Simulation summary

Within PBE+U, hafnium(IV) silicate in Fmmm is found to have a calculated minimum direct band gap of 4.588 eV.

NaAsSeTe in P3m1 was studied in DFT-PBEsol, where its hole effective mass mh* harmonically averaged over directions equals 0.180 mₑ.

Within DFT (LDA), GeWS2Te2 in P3m1 (on the lattice of SnWS2Te2) is found to have an electronic density of states near the Fermi level (within about 0.2 eV) of 0.660 states/eV per atom.

Within GFN1-xTB (tight binding), WZrSSe3 in P3m1 (remark: doubtful: it relaxed to a cell whose proportions differ from the given one's by over 8%) is found to have a C33 of 74.80 GPa and a C44 of 7.28 GPa.

Mg2CdZn3O6 in P3m1 (-1.2% biaxial strain parallel to (11-20)) was studied in r²SCAN+D4, where its hole effective mass mh* harmonically averaged over directions equals 1.180 mₑ.

Within Stillinger-Weber (force field), Zn2SSe in P3m1 is found to have a mean atomic volume of 21.4 Å^3/atom.

Within DFT-PBE, CoPd in P-6m2 (at the lattice parameters of CoAg) is found to have a net magnetization of 1.10 μB/atom. In the lab, unstrained CoPd (phase not stated) shows a saturation moment per atom of 1.16 μB.

Within r²SCAN+D3(BJ), ordered Na2S0.5Se0.5 in Amm2 is found to have a conduction-band effective mass of 0.24 mₑ.

Ru3Ir in Imm2 (+0.8% biaxial strain parallel to (100)) was studied in CHGNet 0.3.0 (machine-learned potential), where its mean atomic volume equals 14.2 Å^3/atom.

Within DFT-PBE, SrPd in Cmcm is found to have a mean atomic volume of 27.8 Å^3/atom.

Within DFT-PBE, WMoN2 in P-3m1 is found to have a mean atomic volume of 10.2 Å^3/atom.

Within PET-MAD-S 1.6 (machine-learned potential), copper thiogallate in P3m1 (-4.5% biaxial strain parallel to (0001)) is found to have an E_strain of 39.42 meV atom⁻¹ and a direction-averaged in-plane stress σip (positive for tension) of -7.678 GPa.

TiSi3O8 in P3m1 was studied in AM05, where its mean atomic volume equals 19.0 Å^3/atom.

nickel monosilicide in F-43m was studied in BLYP, where its ΔEf equals 0.18 eV atom⁻¹. In the lab, NiSi (Pnma) shows a formation enthalpy of -86.1 kJ/mol (298 K).

Within WC, Heusler MgNi2Sn is found to have an electronic density of states near the Fermi level (within about 0.2 eV) of 0.496 states/eV per atom and a mean Fermi velocity ⟨vF⟩ of 6.521 10⁵ m/s.

copper cobalt tin sulphide in Fmm2 was studied in WC, where its ΔEf equals -0.32 eV atom⁻¹.